Simulation summary

SrAg2SnGe [I4mm] by r2SCAN => reflectance trough wavelength 670 nm, dip reflectivity R_dip 35 %
NbMo4Cr intermetallic [P4/mmm] by r2SCAN => reflectance trough wavelength 400 nm, dip reflectivity R_dip 56 %
TiPdSn [P63/mmc] by r2SCAN => reflectance trough wavelength 430 nm, dip reflectivity R_dip 42 %
AgAu2GaTe4 [I-42m] by r2SCAN+rVV10 => reflectance trough wavelength 640 nm, dip reflectivity R_dip 12 %
L12 MgAg3 by r2SCAN => reflectance trough wavelength 480 nm, dip reflectivity R_dip 50 %
α-strontium disilicide by r2SCAN => reflectance trough wavelength 460 nm, dip reflectivity R_dip 49 %
Y2AgZn4Ga3 [P-4m2] by r2SCAN => reflectance trough wavelength 470 nm, dip reflectivity R_dip 50 %
ScRuRhGa intermetallic [Pmmm] by r2SCAN => reflectance trough wavelength 720 nm, dip reflectivity R_dip 40 %